Simulation summary

Ba<sub>3</sub>Zn<sub>3</sub>SbAs<sub>2</sub>H<sub>3</sub> (R3) / PET-OMAD-S (machine-learned potential) (remark: without LO-TO splitting) / highest-frequency Γ mode without LO–TO splitting 1158 cm-1